Simulation summary

1. MnFe4 (space group Fmmm), (117) surface: r²SCAN γ_surf 2.3 J/m²